First-principles data

compound, symmetry, system, theory, result
Be6S5O, P31m, -0.8% biaxial strain in the (0001) plane, DFT (PBEsol), lowest q = 0 optical phonon frequency ν_opt (minus sign if imaginary) 170.6 cm^-1; ε_∞ (isotropic average) 5.373; mean long-wavelength refractive index 2.318; Δn (n_e − n_o) 0.026
AuBiOSe, P4/nmm, on the lattice of AgBiOSe, rVV10, lowest q = 0 optical phonon frequency ν_opt (minus sign if imaginary) -87.04 cm^-1
Ge4S7O, P1, -, r2SCAN meta-GGA, lowest q = 0 optical phonon frequency ν_opt (minus sign if imaginary) 48.46 cm^-1
V5Ru, Cmmm, -, r2SCAN meta-GGA, lowest q = 0 optical phonon frequency ν_opt (minus sign if imaginary) 211.9 cm^-1
trigonal Cs₂PuCl₆, "P3̄m1, no. 164", "+2.4% biaxial strain in the (11-20) plane, other dimensions held", DFT (PBEsol), lowest q = 0 optical phonon frequency ν_opt (minus sign if imaginary) 29.75 cm^-1
trigonal Mo₃RuN₄, "P3̄m1, no. 164", -, PET-MAD-S 1.6 (machine-learned potential), lowest q = 0 optical phonon frequency ν_opt (minus sign if imaginary) 98.32 cm^-1
hexagonal NbAu₂, "P6/mmm, no. 191", at 4 GPa, PET-OMAD-S (machine-learned potential), lowest q = 0 optical phonon frequency ν_opt (minus sign if imaginary) 46.18 cm^-1
tetragonal SrPtAl₂Si, "I4mm, no. 107", -, DFT (PBEsol), lowest q = 0 optical phonon frequency ν_opt (minus sign if imaginary) 115.3 cm^-1; phonon-limited in-plane resistivity ρ_ab at room temperature 15.32 uOhm cm; e-ph resistivity at room temperature (I ∥ c) 22.28 uOhm cm; electron-phonon coupling parameter 0.360; mean free path of electrons at room temperature 9.027 nm